Simulation summary

| compound | space group | case | theory | remark | result |
|---|---|---|---|---|---|
| monoclinic SnSi₂Ge₂O₉ | C2, No. 5 | - | vdW-DF3-opt2 | doubtful | hole mass (harmonic mean over directions) 3.001 m_e |
| tetragonal TiGeO₄ | I4̄m2, No. 119 | +1.2% isotropic strain within the (001) plane | GGA-PBEsol | - | hole mass (harmonic mean over directions) 1.700 m_e; energy relative to the unstrained cell 2.632 meV/atom; mean in-plane stress, positive in tension 3.372 GPa |
| rhombohedral GaZnSbTe | R3m, No. 160 | - | r²SCAN | - | hole mass (harmonic mean over directions) 0.131 m_e |
| monoclinic MgGeN₂O₈ | C2/m, No. 12 | - | MVS | - | hole mass (harmonic mean over directions) 1.873 m_e |
| rhombohedral GeSb₂Se₄ | R3̄m, No. 166 | - | SCAN | doubtful: the gap is so narrow that the bands may be inverted | hole mass (harmonic mean over directions) 0.191 m_e |
| tetragonal NaLaOSe | P4/nmm, No. 129 | - | HSE | doubtful | hole mass (harmonic mean over directions) 0.670 m_e |
| rhombohedral zinc zirconate (ZnZrO₃) | R3̄, No. 148 | - | LDA+U | doubtful | hole mass (harmonic mean over directions) 1.661 m_e |
| tetragonal Be₂GeSiP₄ | I4̄, No. 82 | - | GGA-PBEsol | - | hole mass (harmonic mean over directions) 0.270 m_e; shear modulus (Hill average) 67.76 GPa; Young's modulus (Hill average) 163.8 GPa; elastic constant C11 160.6 GPa; elastic constant C12 59.71 GPa |
| Lu2Cl3I3 | P-6 | - | GGA-PBEsol | doubtful | hole mass (harmonic mean over directions) 0.419 m_e |
| rhombohedral InCsS₂ | R3̄m, No. 166 | - | r²SCAN | - | hole mass (harmonic mean over directions) 0.745 m_e |
| YAgS2 | P212121 | - | r²SCAN | - | hole mass (harmonic mean over directions) 0.744 m_e |
| BaPdBi2O6 | R3 | - | r²SCAN | doubtful: two programs disagree under PBEsol | hole mass (harmonic mean over directions) 1.769 m_e |
| monoclinic BiLiKRb | P2₁/m, No. 11 | - | WC | doubtful | hole mass (harmonic mean over directions) 2.521 m_e |
| monoclinic InCsBr₂ | C2/c, No. 15 | - | LDA | doubtful: it relaxed to a cell whose proportions differ from the given one's by over 8% | hole mass (harmonic mean over directions) 0.525 m_e |
| hexagonal sodium phosphide | P6₃/mmc, No. 194 | - | SCAN | - | hole mass (harmonic mean over directions) 0.442 m_e |
| In2SeBr6 | I4/m | - | LDA | - | hole mass (harmonic mean over directions) 0.823 m_e; shear modulus (Hill average) 7.09 GPa; Young's modulus (Hill average) 19.54 GPa; elastic constant C11 45.79 GPa; elastic constant C12 12.24 GPa; elastic constant C13 21.29 GPa |
| tetragonal B₂NP | P4̄m2, No. 115 | - | r²SCAN | - | hole mass (harmonic mean over directions) 0.276 m_e |
| AgAlSeS | I212121 | - | LDA | doubtful | hole mass (harmonic mean over directions) 0.506 m_e |
| rhombohedral HgMgS₂ | R3m, No. 160 | - | N12 | - | hole mass (harmonic mean over directions) 0.368 m_e; shear modulus (Hill average) 18.46 GPa; Young's modulus (Hill average) 49.99 GPa; elastic constant C11 90.15 GPa; elastic constant C12 45.89 GPa |
| rhombohedral Sn₃ZrS₆Se₂ | R3̄m, No. 166 | - | GGA-PBEsol | doubtful | hole mass (harmonic mean over directions) 0.797 m_e |
| tetragonal SnGe₂SiSe₈ | P4̄, No. 81 | - | GGA-PBEsol | - | hole mass (harmonic mean over directions) 0.424 m_e; shear modulus (Hill average) 10.86 GPa; Young's modulus (Hill average) 27.07 GPa; elastic constant C11 33.04 GPa; elastic constant C12 -0.06 GPa |
| monoclinic HfMgF₆ | C2/m, No. 12 | - | GGA-PBEsol | doubtful | hole mass (harmonic mean over directions) 3.429 m_e |
| LiHfPtIn | F-43m | - | GGA-PBEsol | - | hole mass (harmonic mean over directions) 0.594 m_e; shear modulus (Hill average) 73.10 GPa; Young's modulus (Hill average) 186.8 GPa; elastic constant C11 196.2 GPa; elastic constant C12 112.3 GPa |
| tetragonal TiAg₂BeS₄ | I4̄2m, No. 121 | - | GGA-PBEsol | - | hole mass (harmonic mean over directions) 1.777 m_e; shear modulus (Hill average) 14.28 GPa; Young's modulus (Hill average) 40.33 GPa; elastic constant C11 94.00 GPa; elastic constant C12 70.85 GPa |